Computed values

## tantalum pentoxide (Pmmn)
DFT-HSE06 results
calculated band gap: 3.76 eV
experiment: Ta2O5 (phase not stated): band gap = 4.0 eV (n-type)

## GaAl3SbAs3 (Pm)
WC results
remark: doubtful: the gap is so narrow that the bands may be inverted
hole conductivity effective mass (directional harmonic mean): 0.169 m₀

## HfZrSi2O8 (C2/m), neutral Zr on the Si site (Zr_Si), 36-atom cell
HSE06@PBE results
calculated widest DOS gap near the Fermi level EF: 4.799 eV
calculated E_LUMO − E_HOMO: 4.799 eV

## Sc4InN5 (C2/m), (100) surface, 9.2 Å film
DFT-PBE results
work function Φ: 3.12 eV

## rutile SnO2 (P42/mnm), (001) surface, 6.4 Å film
DFT-PBE results
remark: doubtful: it includes the strain energy of another functional's geometry
surface energy per unit area: 1.63 J/m²

## tungsten digermanide (I4/mmm), (001) surface, 12.4 Å film
revPBE results
work function Φ: 4.36 eV

## Ti2GeO6 (C2)
r2SCAN+rVV10 results
calculated band gap: 4.17 eV

## CoCu2 (P-3m1), (11-20) surface, 6.2 Å film
DFT-PBEsol results
⟨dNN⟩: 2.398 Å
film thickness (nucleus to nucleus): 4.950 Å
shortest interatomic distance d_min: 2.273 Å